[r2SCAN+rVV10] CdLuKTe3 [No. 63]: density = 5.95 g/cm³, energy above competing phases = 30 meV/atom, cohesive energy = 3.58 eV/atom
[r2SCAN] Co8La2B8H [No. 2], non-spin-polarized: density = 7.25 g/cm³, cohesive energy = 5.44 eV/atom, states at Fermi level = 0.477 per eV per atom
[r2SCAN] Sn2Au2Cs [No. 12]: density = 7.73 g/cm³, energy above competing phases = 5 meV/atom, cohesive energy = 3.13 eV/atom, states at Fermi level = 0.27 per eV per atom
[PBEsol] Ru3Ni3ScP4 [No. 38]: density = 7.75 g/cm³, states at Fermi level = 0.43 per eV per atom
[r2SCAN] Rh6SiAsP [P3m1]: density = 9.52 g/cm³, energy above competing phases = 6 meV/atom, cohesive energy = 5.55 eV/atom, states at Fermi level = 0.42 per eV per atom
[r2SCAN] GaZnLa [No. 62]: density = 6.72 g/cm³, cohesive energy = 3.37 eV/atom, states at Fermi level = 0.317 per eV per atom
[r2SCAN+rVV10] NbLiCl6 [No. 148]: density = 2.83 g/cm³, energy above competing phases = 21 meV/atom, cohesive energy = 3.73 eV/atom
[PBE] Ni2BaP2 [No. 139]: density = 5.67 g/cm³, energy above competing phases = -9 meV/atom, cohesive energy = 4.48 eV/atom, states at Fermi level = 0.72 per eV per atom
[r2SCAN] Hf4Ge5Sb3 [No. 99]: density = 9.87 g/cm³, energy above competing phases = 50 meV/atom, cohesive energy = 4.83 eV/atom, states at Fermi level = 0.36 per eV per atom
[r2SCAN+rVV10] Tl2AcBa [No. 225]: density = 8.94 g/cm³, cohesive energy = 3.18 eV/atom, states at Fermi level = 0.91 per eV per atom
[r2SCAN] CoTcZr2 [No. 225]: density = 8.25 g/cm³, cohesive energy = 5.98 eV/atom, states at Fermi level = 0.428 per eV per atom
[r2SCAN+rVV10] In3Pd4K2 [No. 164]: density = 5.82 g/cm³, cohesive energy = 3.44 eV/atom, states at Fermi level = 0.448 per eV per atom
[PBE] Ir2AcB2 [No. 139]: density = 12.65 g/cm³, energy above competing phases = 65 meV/atom, cohesive energy = 6.78 eV/atom, states at Fermi level = 0.34 per eV per atom
[r2SCAN] BaSc3N [Pm-3m]: density = 4.48 g/cm³, cohesive energy = 3.97 eV/atom, states at Fermi level = 1.149 per eV per atom
[r2SCAN] ZnCu [No. 129]: density = 8.55 g/cm³, energy above competing phases = 38 meV/atom, cohesive energy = 2.74 eV/atom, states at Fermi level = 0.28 per eV per atom; vs experiment: ZnCu (zhanghengite, Pm-3m): density = 8.32 g/cm³ (calculated from X-ray cell)
[r2SCAN] BaAg2O4 [No. 141]: density = 5.74 g/cm³, cohesive energy = 3.73 eV/atom
[r2SCAN] Ba2Pd2In [Fdd2]: density = 6.96 g/cm³, energy above competing phases = 10 meV/atom, cohesive energy = 3.58 eV/atom, states at Fermi level = 0.69 per eV per atom
[r2SCAN] orthorhombic SnF2: density = 4.75 g/cm³, cohesive energy = 4.07 eV/atom; vs experiment: SnF2 (C2/c): density = 4.85 g/cm³ (293 K), cohesive energy = 3.81 eV per atom (heats of formation)
[r2SCAN+D4] HfNBr [Pmmn]: density = 7.05 g/cm³, energy above competing phases = 11 meV/atom
[PBEsol] Ba2ScGaO5 [Imma]: density = 5.78 g/cm³
[r2SCAN] TmScBC2 [I4mm]: density = 6.44 g/cm³, energy above competing phases = 25 meV/atom, states at Fermi level = 0.37 per eV per atom
[r2SCAN+rVV10] AuPt5 [No. 123]: density = 21.00 g/cm³, energy above competing phases = 28 meV/atom, cohesive energy = 5.71 eV/atom
[r2SCAN] Fe2SiP [No. 4]: density = 6.61 g/cm³, energy above competing phases = 119 meV/atom, cohesive energy = 4.59 eV/atom, states at Fermi level = 0.07 per eV per atom
[r2SCAN] TlMg [No. 166], non-spin-polarized: density = 7.53 g/cm³, cohesive energy = 1.89 eV/atom, states at Fermi level = 0.417 per eV per atom
[r2SCAN] yavapaiite-type BaMoP2O8: density = 4.12 g/cm³, energy above competing phases = -15 meV/atom, cohesive energy = 5.69 eV/atom
[r2SCAN] Sc2H3P3O9 [No. 176]: density = 2.34 g/cm³, energy above competing phases = 8 meV/atom, cohesive energy = 5.41 eV/atom
[PBE] B2 LiMg [Pm-3m]: density = 1.28 g/cm³, energy above competing phases = -13 meV/atom, cohesive energy = 1.62 eV/atom, states at Fermi level = 0.42 per eV per atom
[r2SCAN] Ir2KSb2 [No. 139]: density = 8.74 g/cm³, energy above competing phases = 5 meV/atom, cohesive energy = 4.40 eV/atom, states at Fermi level = 0.32 per eV per atom
[r2SCAN] ScZn2Mg6LiO10 [No. 12]: density = 4.26 g/cm³
[optB88-vdW] Sc2CCl2 [R-3m]: density = 3.18 g/cm³
[r2SCAN] Ni3Gd [No. 166]: density = 9.70 g/cm³, energy above competing phases = -6 meV/atom, cohesive energy = 4.82 eV/atom, states at Fermi level = 0.73 per eV per atom
[r2SCAN] RhGeAs [No. 14]: density = 8.20 g/cm³, cohesive energy = 4.49 eV/atom, states at Fermi level = 0.255 per eV per atom